[HSEsol] indium(I) sulfide (In2S) in R-3m, #166: mass density = 6.00 g/cm3, signed distance to the hull of all other phases (positive above) = 114 meV atom⁻¹ [observed: In2S (phase not stated): density = 5.87 g/cm³]
[Boltzmann equation in r²SCAN+rVV10, with Cs's mass set to 23] Cs2Ag2ZrSe4 (cesium silver zirconium selenide) in C222, #21, temperature: 300, mass of: Cs, mass: 23.0: average lattice thermal conductivity at 300 K (BTE, r2SCAN) with the atomic mass of one element changed = 0.93 W/(m·K), largest principal value of the r2SCAN BTE lattice thermal conductivity tensor at 300 K with the mass of one element artificially altered = 1.13 W/(m·K), lowest directional κL at 300 K (r2SCAN, phonon BTE, mass of one element altered) = 0.58 W/(m·K), r2SCAN-BTE phonon thermal conductivity anisotropy factor (highest/lowest direction) at 300 K after changing the atomic mass of one element = 1.96, isotopically pure average lattice thermal conductivity at 300 K (r2SCAN, BTE, one element's mass changed) = 0.93 W/(m·K), average phonon linewidth-to-frequency ratio at 300 K from the r2SCAN Boltzmann transport equation with the mass of one element modified = 4.18 %
[r²SCAN+U with independent particles and r²SCAN+U's gap] SrV2O5 (strontium vanadium oxide) in Pmmn, #59, gap: own, wavelength: 633, thickness: 200: polarization anisotropy of the absorption onset = 0.46 eV, absorption coefficient at 633 nm = 1.72 per μm, photovoltaic efficiency limit for an absorber thickness of 200 nm = 17.3 %, independent-particle electronic dielectric constant = 4.54
[DFT-r2SCAN] ZnIn2SnAs4 in I-42m, (102) surface: surface energy σ = 0.63 J m-2
[DFT-r2SCAN] Sc6Mg3O in R-3m: heat of formation = -0.60 eV atom⁻¹
[r²SCAN+rVV10] CsLiZnTe2 in I-4m2: Debye velocity vD = 1.99 km/s, maximum speed of sound in any direction = 3.29 km/s, minimum acoustic velocity v_min over all propagation directions = 1.59 km/s, characteristic acoustic impedance of the polycrystalline material = 15.2 MRayl, minimum lattice thermal conductivity at 300 K (Cahill model) = 0.37 W/(m·K)
[DFT-r2SCAN] intermetallic LiSrCd4 in P-6m2, #187: V/N = 24.3 A^3/atom
[r²SCAN+rVV10] Ti2Si2O7 in C2/m, #12, (31-1)-oriented surface: surface energy σ = 1.46 J m-2